Crystal	Space group	Case	Method	Result
Al₃Co₂Cu	C2/m, #12	-1.2% (001) biaxial strain	DFT (PBEsol)	magnetic moment 0.2 μB/atom
K₃Nb₂O₉Ta	Cm, #8	-1% (100) biaxial strain	DFT (PBEsol)	energy relative to the unstrained cell 2.639 meV/atom; mean in-plane stress, positive in tension -3.347 GPa